| formula | space group | case | functional | result |
|---|---|---|---|---|
| L12 FePd3 | Pm-3m, #221 | (311) surface plane, 3.5-Å-thick slab | PBEsol+SOC | net spin moment 1.09 Bohr magnetons per atom |
| HfSn2GeO8 | P-4m2, #115 | neutral vacant oxygen site (next to 1 Ge and 2 Sn), 24-atom supercell, elemental reference states | HSE | E_form 4.18 eV |
| Au7In6Sb2 | P-3m1 | (0001) surface, 18.7 Å film | HISS | work function 3.95 eV |
| NiCu4 | - | thin film exposing the (110) face, ≈8-Å-thick layer, film plane {210} in the underlying cubic frame, outermost Cu exchanged for Ru | GGA-PBEsol | DOS near EF (about ±0.2 eV) 0.796 states/eV per atom; spin polarisation in the vicinity of the Fermi level -48.32 %; maximum spin magnetic moment on a single atom 1.662 μB |